Q: What does hybrid DFT (HSE06) give for a Sb–Si defect pair (Sb$_{Si}$–Si$_{i}$) in elemental silicon-I (charge 0, spin 1/2, about Cs symmetry, nucleus: Si with 4 Si at 2.35 to 2.41 Å, 3.21 Å from the atom with the most spin, mean of 2 alike) (remark: the isotropic part lacks core polarization)?
A: The isotropic ²⁹Si hyperfine coupling a is -73.3 MHz and the axial ²⁹Si hyperfine coupling b (A∥ = a + 2b) is -1.81 MHz.

Task: estimate the r2SCAN on HSE06 geometries result for Cr replacing Si (Cr$_{Si}$) in β-trisilicon tetranitride [P6$_3$/m] (charge -2, spin 2, about Cs symmetry, nucleus: Si with 4 N at 1.64 to 1.76 Å, 2.93 Å from the atom with the most spin, mean of 2 alike) (remark: the isotropic part lacks core polarization).
Answer: isotropic ²⁹Si hyperfine coupling a -7.71 MHz and axial ²⁹Si hyperfine coupling b (A∥ = a + 2b) -0.49 MHz